DFT results

Task: estimate the r²SCAN result for CaPd2Sb2 (P4/nmm).
Answer: volume-normalised absorption cross-section of a small spherical particle in water over 400–700 nm 28 μm²/μm³ and volume-normalised absorption cross-section of a small spherical particle in water over 700–1350 nm 5.5 μm²/μm³

Task: estimate the r²SCAN result for tetragonal LaMgAg2Al (I-4m2, No. 119).
Answer: volume-normalised absorption cross-section of a small spherical particle in water over 400–700 nm 26 μm²/μm³ and volume-normalised absorption cross-section of a small spherical particle in water over 700–1350 nm 5.7 μm²/μm³

Q: What does r²SCAN give for tetragonal MoPt2Zn (P4/mmm, No. 123)?
A: The volume-normalised absorption cross-section of a small spherical particle in water over 400–700 nm is 12 μm²/μm³ and the volume-normalised absorption cross-section of a small spherical particle in water over 700–1350 nm is 3.8 μm²/μm³.

Q: What does r²SCAN give for orthorhombic Mg7Rh2In2 (Immm, No. 71)?
A: The volume-normalised absorption cross-section of a small spherical particle in water over 400–700 nm is 16 μm²/μm³ and the volume-normalised absorption cross-section of a small spherical particle in water over 700–1350 nm is 4.8 μm²/μm³.